O trapped at a vacancy of Si in CoSi [P213] (O next to 1 Si and 3 Co, including the vacancy's formation, O taken from H2O with release of H2, removed Si referred to the pure element) was studied in r2SCAN (remark: not checked against measurements), where its E_sol (no ZPE) equals 4.37 eV and its zero-point-corrected energy of solution ΔE_sol equals 4.15 eV.
Within RPBE on rescaled r2SCAN geometries, O bound to the Ni vacancy in Al₃Ni₂ [P-3m1] (O next to 4 Al, including the vacancy's formation, O taken from H2O with release of H2, removed Ni referred to the pure element) (remark: not checked against measurements) is found to have an E_sol (no ZPE) of 1.29 eV and an energy of dissolution (r2SCAN ZPVE included) of 1.06 eV.